DFT results

* rhombohedral H3SI (R3m): PET-OMAD-S+D3(BJ) (machine-learned potential) frequency of the highest optical mode at Γ in the computed cell 2078 cm^-1
* Mg2SeTe (P4/mmm), +1.12% shear strain between [100] and [001]: DD-PBE0 theoretical E_g^dir 1.601 eV
* tetragonal MnCoSi4 (P4/mmm): MACE-MPA-0 (machine-learned potential) modulus of rigidity (Hill average) 89.79 GPa, Young's modulus (Voigt–Reuss–Hill average) 228.9 GPa, c11 238.5 GPa, c12 111.4 GPa, c13 127.9 GPa, c33 338.8 GPa
* orthorhombic LaInSiSn (Pmmm), in the LaInGaSn lattice: LDA near-Fermi-level density of states (DOS, window half-width ≈ 0.2 eV) 0.515 states/eV per atom
* monoclinic LaY2Rh3C6 (C2): SG4 (remark: doubtful: it includes the strain energy of another functional's geometry) excess enthalpy over a mechanical mixture of Amm2 YRhC2 and Amm2 LaRhC2 16.39 meV per atom
* monoclinic ZnTeO4 (P2/c), +1.2% (010) biaxial strain: r²SCAN lowest zone-center optical phonon frequency (negative if imaginary) 113.8 cm^-1
* rhombohedral Na2SiSeO6 (R3), +1.5% (11-20) biaxial strain: HSE theoretical E_g^dir 5.123 eV, strain energy E_s 2.829 meV per atom, mean in-plane stress σ_∥ (positive = tensile) 3.132 GPa
* tetragonal AgBiF4 (I41/amd): GGA-PBEsol (remark: without LO-TO splitting) highest-frequency Γ mode without LO–TO splitting 410 cm^-1
* orthorhombic TaW3Mo2 (Cmm2): LDA volume per atom 15.6 Å^3/atom
* awaruite (Ni3Fe): MACE-MPA-0 (machine-learned potential) (remark: without LO-TO splitting) highest-frequency Γ mode without LO–TO splitting 268 cm^-1
* monoclinic Cs2K3NaH4Cl2 (C2): r²SCAN ε_s 5.6
* trigonal Ti2CB (P-3m1): GGA-PBEsol (remark: without LO-TO splitting) highest-frequency Γ mode without LO–TO splitting 697 cm^-1
* WMoSSe3 (P3m1): r2SCAN+D3(BJ) lowest zone-center optical phonon frequency (negative if imaginary) 25.80 cm^-1
* tetragonal MgYNO (P4/mmm): HSE12s theoretical E_g^dir 2.341 eV
* orthorhombic PbCdSn2Se4 (Pmmm): optB88-vdW E_form -0.52 eV atom⁻¹
* MgZn3Si4As8 (P1): r2SCAN+rVV10 volume per atom 21.8 Å^3/atom
* tetragonal ZrSnO4 (I41/amd): WC (remark: without LO-TO splitting) highest-frequency Γ mode without LO–TO splitting 811 cm^-1
* cubic LaCu4Pd (F-43m): r²SCAN E_form -0.27 eV atom⁻¹
* monoclinic VW2N3 (Cm): PET-MAD-S 1.6 (machine-learned potential) bulk modulus B_0 325 GPa
* LaTiPt2Zn (I-4m2): HSE near-Fermi-level density of states (DOS, window half-width ≈ 0.2 eV) 0.737 states/eV per atom
* zinc-blende MgSe (F-43m): r²SCAN crystallographic density D_x 3.262 g/cm3, mean nearest-neighbour (NN) spacing 2.575 Å, unit-cell edge length a 5.947 Å, ⟨d⟩ from the Se site to its 4 NNs 2.575 Å [measured: MgSe (phase not stated): density 4.21 g/cm³]
* tetragonal CuPN2 (I-42d): LDA theoretical E_g^dir 2.095 eV
* hexagonal HfPt2Ga (P63/mmc): SCAN+rVV10 near-Fermi-level density of states (DOS, window half-width ≈ 0.2 eV) 0.358 states/eV per atom
* ScCu4In (F-43m), +0.8% uniaxial strain along [001]: HSE lowest zone-center optical phonon frequency (negative if imaginary) 100.2 cm^-1